Q: What does HSE06 on r2SCAN geometries give for an In atom (neighbours O at 2.02, 2.11, 2.11 and 2.19 Å; nearest metal Ga at 3.12 Å; 1.82 Å from the defect) at an O vacancy with one H 4.1 Å away (charge 0; as H on metal; the missing O was bonded to 2 In and 1 Zn; the metals nearest to the vacant site are In at 1.8 Å, In at 1.9 Å, Zn at 2.2 Å, Zn at 2.5 Å and In at 3.5 Å) in low-density a-InGaZnO4 (ρ = 5.24 g/cm³) (remark: a learned potential made the glass; this form is never the stable one in HSE06)?
A: The net s spin on the atom (in its PAW sphere) is 0.023 electrons, the net p spin on the atom (in its PAW sphere) is 0.035 electrons and the net d spin on the atom (in its PAW sphere) is 0.011 electrons.